Simulation summary

reaction MoO(Cp)* → Mo(Cp)* + O* on Mo(110) | r2SCAN+rVV10//rev-vdW-DF2 (remark: this method puts whole depositions too far uphill) | reaction energy with each species adsorbed separately -0.08 eV
2×1-reconstructed (100) face of silicon with one hydrogen atom chemisorbed on every dimer atom, band of the antisymmetric C-H stretch of CH3 bonded to Si (6 modes per cell) at the reacting site after the step Si-H* + SiMe3Cl → Si-SiMe3* + HCl, simulation cell of 1.2 nm² | PBEsol (remark: not checked against measurements; the product may have lower forms) | IIR per cell (E ⊥ surface) 8.9 km/mol
gaseous CF2CFCF2, name: pentafluoroallyl radical | PBE0-D3(BJ)//ωB97X-D3(BJ) (remark: not checked against measurements) | vertical IE 8.18 eV | EA_v 0.07 eV | first VDE of the corresponding monoanion 2.25 eV
amorphous InGaZnO4 (cooled at 3 K/ps), O atom (bonded to 1 In, 1 Ga and 1 Zn; 3.29 Å from the defect) at an O vacancy (charge 0; the missing O was bonded to 2 In, 1 Ga and 1 Zn; nearest metals Zn at 1.5 Å, In at 1.9 Å, Ga at 2.1 Å, In at 3.0 Å and Ga at 3.6 Å) | LAK on r2SCAN geometries (remark: such values missed their lab check; a learned potential made the glass; includes a lasting rearrangement of the glass) | ¹⁷O quadrupolar coupling constant C_Q 4.61 MHz
interstitial H near the interface of SiO2 on the polar faces of 4H-SiC, 1.6 Å into the amorphous SiO2 from interface 1, the Si face, (0001), of 4H-SiC against SiO2, bonded to 1 O at charge +1, bonded to 1 Si at charge -1, Fermi level at the VBM of 4H-SiC, against H2 molecules | r2SCAN (remark: one site in one model; the H stays a proton, with its electrons on the stack's own atoms; not checked against measurements) | ΔEf, charge state 0 2.30 eV
unsupported 6-cation-layer ZrO2 (101) slab cleaved from the tetragonal P42/nmc phase, indexed on a 3.6 × 3.6 × 5.2 Å cell, bare, doped with 1 La for Zr and 1 interstitial H per 45 Å² cell, dopants in the outermost cation layer | LDA on r2SCAN+rVV10 geometries (remark: not checked against measurements) | solution energy relative to hexagonal La2O3, H2O and monoclinic ZrO2 -2.495 eV per La | vacuum-level step change ΔΔE_vac (doped minus undoped, dopant side minus opposite side) -1.18 eV
β-trisilicon tetranitride, Pt substitutional on Si (Pt_Si), charge +1, spin 1/2, about Cs symmetry, nucleus: N with 2 Si at 1.72 to 1.74 Å and 1 Pt at 1.96 Å, 1.96 Å from the atom with the most spin, mean of 2 alike | HSE06 | ¹⁴N HFC principal value Aii (lowest in magnitude) -3.06 MHz | ¹⁴N principal hyperfine coupling constant (middle by magnitude) -6.35 MHz | principal ¹⁴N hyperfine coupling constant of largest magnitude 20.6 MHz | core-polarization correction to the ¹⁴N Fermi-contact hyperfine coupling -7.14 MHz
gaseous Ga(NH2)⁺, doublet, cation of: amidogallium | ωB97X-D3(BJ) | ZPE 0.594 eV